| Formula | Symmetry | System | Theory | Remark | Result |
|---|---|---|---|---|---|
| InAuO | Cmme | - | DFT-PBEsol | - | density of states within about 0.4 eV of the Fermi level 0.133 states/eV per atom |
| ordered SnMoS0.5Se3.5 | P3m1 | - | DFT (LDA) | - | density of states within about 0.4 eV of the Fermi level 0.483 states/eV per atom |
| Pb2CGe | Cm | - | DFT-PBEsol | - | density of states within about 0.4 eV of the Fermi level 0.342 states/eV per atom |
| ZrTa2Mo3C6 | P2/m | (001) in-plane biaxial strain of +2.4%, no out-of-plane cell relaxation | DFT-PBEsol | - | density of states within about 0.4 eV of the Fermi level 0.441 states/eV per atom; energy relative to the unstrained cell 27.43 meV/atom; mean in-plane stress, positive in tension 16.00 GPa |
| Mo3NbS4Se4 | P3m1 | - | optB88-vdW | doubtful | density of states within about 0.4 eV of the Fermi level 0.208 states/eV per atom |
| ordered Hf1.5Ti0.5AlC | P-3m1 | (0001)-plane biaxial strain: +1.5% | DFT-r2SCAN | - | density of states within about 0.4 eV of the Fermi level 0.305 states/eV per atom; mean in-plane stress, positive in tension 4.934 GPa |
| ZrRu2 | P63/mmc | - | AM05 | - | density of states within about 0.4 eV of the Fermi level 1.010 states/eV per atom |
| klockmannite cupric selenide | - | +2% [0001] uniaxial strain | DFT-PBEsol | - | density of states within about 0.4 eV of the Fermi level 0.324 states/eV per atom; energy relative to the unstrained cell 2.979 meV/atom; uniaxial stress, positive in tension 2.480 GPa |
| Mo3VSe4Te4 | Cm | +1% uniaxial strain along [100] | r2SCAN+rVV10 | - | density of states within about 0.4 eV of the Fermi level 0.456 states/eV per atom; energy relative to the unstrained cell 0.189 meV/atom; uniaxial stress, positive in tension 0.350 GPa |
| ordered PtGe0.25Si0.75 | Pmc21 | +2% [010] uniaxial strain | optB88-vdW | doubtful: the average over energy may be far from the value at the Fermi level itself, and can even change the other way | density of states within about 0.4 eV of the Fermi level 0.268 states/eV per atom |
| HfV5CN5 | P3m1 | (0001) in-plane biaxial strain of -3.6%, no out-of-plane cell relaxation | DFT-r2SCAN | - | density of states within about 0.4 eV of the Fermi level 0.538 states/eV per atom; energy relative to the unstrained cell 53.04 meV/atom; mean in-plane stress, positive in tension -27.48 GPa |
| Nb4CAs3 | P3m1 | - | DFT (LDA) | - | density of states within about 0.4 eV of the Fermi level 0.500 states/eV per atom |
| Sn3As4 | P63/m | - | PBE+D3 | - | density of states within about 0.4 eV of the Fermi level 0.292 states/eV per atom |
| T′-La-438 | - | (001)-plane biaxial strain: +1% | revPBE | doubtful | density of states within about 0.4 eV of the Fermi level 0.307 states/eV per atom |
| ordered CoGe0.25Si0.75 | P21 | - | optB88-vdW | - | density of states within about 0.4 eV of the Fermi level 0.779 states/eV per atom |
| NbRu2IrO8 | Cmm2 | ε = +2% along [001], all other strain components zero | DFT (LDA) | - | density of states within about 0.4 eV of the Fermi level 0.485 states/eV per atom; energy relative to the unstrained cell 5.293 meV/atom; uniaxial stress, positive in tension 8.751 GPa |
| rock salt mercury(II) telluride | Fm-3m | - | DFT-PBEsol | - | density of states within about 0.4 eV of the Fermi level 0.497 states/eV per atom |
| HfZr2SnSe8 | Cm | cell parameters taken from HfZr2SnS8 | r2SCAN+D3(BJ) | - | density of states within about 0.4 eV of the Fermi level 0.101 states/eV per atom |
| Ta3Nb3C2N4 | Cm | +2% biaxial strain in the (001) plane | rev-vdW-DF2 | - | density of states within about 0.4 eV of the Fermi level 0.341 states/eV per atom |
| Cd6S3Se2Te | P4/mmm | under 4 GPa pressure | DFT (LDA) | doubtful | density of states within about 0.4 eV of the Fermi level 0.175 states/eV per atom |
| NbWTi2Se8 | P3m1 | under 6 GPa pressure | revPBE | - | density of states within about 0.4 eV of the Fermi level 0.414 states/eV per atom |
| ordered W0.125Mo0.875N | P-6m2 | - | DFT-PBE | - | density of states within about 0.4 eV of the Fermi level 0.409 states/eV per atom |
| pyrite palladium diselenide | - | -2.4% [110] uniaxial strain | DFT-PBEsol | - | density of states within about 0.4 eV of the Fermi level 0.578 states/eV per atom; energy relative to the unstrained cell 2.472 meV/atom; uniaxial stress, positive in tension -1.709 GPa |
| Hf2Ti6CN3 | C2/m | -3% uniaxial strain along [100] | DFT-PBEsol | - | density of states within about 0.4 eV of the Fermi level 0.538 states/eV per atom; energy relative to the unstrained cell 8.389 meV/atom; uniaxial stress, positive in tension -6.789 GPa |